crystal & space group & case & functional & remark & result \\
\hline
ordered In0.2Ga0.2Al0.6Sb & Imm2, no. 44 & - & PET-MAD-S 1.6 (machine-learned potential) & - & bulk modulus 49 GPa \\
Dy$_{2}$CN$_{2}$O$_{2}$ & P$\bar{3}$m1 & - & PBEsol+SOC & - & magnetic moment per atom 1.40 μB per atom \\
Rb$_{2}$BiIO$_{6}$ & Fm$\bar{3}$m & at the lattice parameters of K$_{2}$BiIO$_{6}$ & GW (G0W0 from HSE06) & - & calculated energy band gap 3.07 eV \\
MgGeZn$_{2}$O$_{4}$ & Pmm2 & - & r2SCAN-L & - & m$_{h}$* (harmonic average over directions) 1.651 m₀ \\
ordered Cd$_{0.75}$Hg$_{0.25}$Te & R3m & +1.5% uniaxial deformation along [1$\bar{1}$00] & PET-OMat-S (machine-learned potential) & without LO-TO splitting & highest-frequency Γ mode without LO–TO splitting 144 cm-1 \\
VCrIr$_{3}$Mn$_{3}$ & P$\bar{6}$m2 & - & DFT (PBEsol) & - & volume 12.3 Å³/atom \\
HP3-SiS$_{2}$ & - & (110) in-plane biaxial strain of +0.8% & hybrid DFT (HSE06) & - & calculated energy band gap 4.23 eV \\
NaAl$_{2}$S$_{3}$I & Cm & - & hybrid DFT (HSE06) & - & calculated smallest direct gap 3.471 eV \\